1. (110) RhSn4 surface in Ccce, no. 68, 11.1 Å thick film: hybrid DFT (HSE06) work function 4.25 eV
2. (001) Au3O4 surface in P21/c, no. 14, 8.1 Å thick film: DFT (PBEsol) work function 6.74 eV
3. (10-10) Au5CuSn6 surface in P-31m, no. 162, 12.9 Å thick film: DFT (LDA) work function 4.51 eV
4. (110) Au3Cu2Ge surface in P4/mmm, no. 123, 8.8 Å thick film: DFT (r2SCAN) work function 4.93 eV
5. (11-20) Sc2In2S surface in R-3m, no. 166, 7.0 Å thick film: DFT (PBEsol) work function 3.37 eV
6. (10-10) La2Ir surface in P-3m1, no. 164, 3.6 Å thick film: DFT (PBEsol) work function 2.90 eV
7. (100) CaNi2Cu4 surface in I4/mmm, no. 139, 9.3 Å thick film: N12 work function 3.78 eV
8. Ti2RuNiGe2 in Pmn21, (100) surface, 5.7 Å film: hybrid DFT (HSE06) (remark: doubtful: the cells may differ in a second way, such as a distortion that only some of them made, so their differences needn't come from the stated change) work function 4.47 eV
9. (100) CaScPt2Al surface in I-4m2, no. 119, 6.2 Å thick film: hybrid DFT (HSE06) work function 3.51 eV
10. (11-20) Ti2CoNi2Si4 surface in P3m1, no. 156, 3.8 Å thick film: BEEF-vdW work function 4.46 eV
11. (0001) MoPt3Ni3 surface in P63/m, no. 176, 10.7 Å thick film: HSE12s work function 5.20 eV
12. TiVC2, (11-20)-cut slab, approximately 7 Å thick, indexed in the unit cell of the ordered structure: DFT (PBEsol) work function 3.93 eV
13. (101) Sc3RhCo2 surface in P4/mmm, no. 123, 11.8 Å thick film: vdW-DF work function 2.86 eV
14. (10-10) BaSr surface in P-3m1, no. 164, 14.7 Å thick film: hybrid DFT (HSE06) work function 2.37 eV
15. Ni7Zn3 in C2/m, (100) surface, 12.4 Å film: hybrid DFT (HSE06) (remark: doubtful: the run may have ended in a false, metastable or unconverged electronic or spin state) work function 4.22 eV
16. (101) Zr4CoGa surface in P4/mcc, no. 124, 4.1 Å thick film: DFT (r2SCAN) work function 3.59 eV
17. Y2ScGa6 in P6/mmm, (10-10) surface, 19.0 Å film: DFT (PBEsol) work function 4.22 eV
18. (11-20) SrIrCuZn surface in R3m, no. 160, 10.7 Å thick film: hybrid DFT (HSE06) work function 3.34 eV
19. (100) WPtCu surface in P4/nmm, no. 129, 6.9 Å thick film: DFT (r2SCAN) work function 4.69 eV
20. (11-20) NiAgCu2 surface in R3m, no. 160, 7.9 Å thick film: hybrid DFT (HSE06) (remark: doubtful) work function 4.13 eV
21. (110) LaSb surface in P4/mmm, no. 123, 11.7 Å thick film: DFT (r2SCAN) (remark: doubtful) work function 3.42 eV
22. (101) Ta2Al surface in I4/mcm, no. 140, 17.8 Å thick film: DFT (LDA) work function 4.38 eV
23. CoFe in Pm-3m, (110) surface, 7.9 Å film: hybrid DFT (HSE06) work function 4.72 eV
24. (110) Sc4RuAg3 surface in P4/mmm, no. 123, 11.5 Å thick film: DFT (r2SCAN) work function 3.70 eV
25. (110) TiNbC2 surface in P4/mmm, no. 123, 8.8 Å thick film: DFT (PBEsol) work function 3.95 eV
26. LaZn4 in Cmcm, (100) surface, 9.4 Å film: DFT (r2SCAN) work function 3.86 eV
27. (001) TaNbGe surface in Pnma, no. 62, 12.7 Å thick film: rev-vdW-DF2 work function 4.47 eV
28. (0001) Co2GaGe2 surface in P-3m1, no. 164, 18.9 Å thick film: hybrid DFT (HSE06) (remark: doubtful) work function 4.85 eV
29. InSnBi in F-43m, (110) surface, 12.9 Å film: DFT (LDA) work function 4.27 eV
30. (10-11) Ni2CuSn4 surface in R-3m, no. 166, 3.6 Å thick film: DFT (PBEsol) work function 4.33 eV
31. (101) AgCu2Al2 surface in P4/mbm, no. 127, 10.3 Å thick film: hybrid DFT (HSE06) work function 4.59 eV
32. (001) Pt2Ni surface in I4/mmm, no. 139, 16.5 Å thick film: DFT (r2SCAN) work function 5.50 eV